Simulation summary

SrGa2Al6 (#123), neutral Ga vacancy defect, vs. pure elements, 36 atoms/cell
functional: LDA
remark: doubtful: it includes the strain energy of another functional's geometry
formation energy: 0.88 eV

Hf7C3 (#166), neutral Hf vacancy defect (site 1 of 4), 30-atom supercell, Hf-rich conditions
functional: r2SCAN
formation energy: 3.17 eV